| Compound | Symmetry | Case | Functional | Remark | Surface energy [J/m²] |
|---|---|---|---|---|---|
| Ti3Ni3GeSi2 | P-62m | (10-10) surface, 21.0 Å film | r2SCAN | - | 2.8 |
| Y3Co2Ni | P4/mmm | (110)-oriented surface, slab thickness = 4.7 Å | r2SCAN | - | 1.3 |
| Fe3Co2Ni | P4mm | (110) surface, 5.2 Å film | PET-OMat-S (machine-learned potential) | - | 2.5 |
| Mg2Sc2Pt3 | R-3m | (11-20)-oriented surface, slab thickness = 9.1 Å | HSE06 | doubtful: it includes the strain energy of another functional's geometry | 1.3 |